Simulation summary

As5B2Ga2In (R3m), pressurized to 1.5 GPa | HISS+SOC | theoretical direct gap Eg,dir: 0.470 eV
BiF6Ga (R-3), ε_biax = -0.5% in the (11-20) plane | DFT-HSE06 | theoretical direct gap Eg,dir: 6.642 eV | E_strained − E_unstrained: 0.191 meV/atom | avg. in-plane stress (+ = tension): -0.311 GPa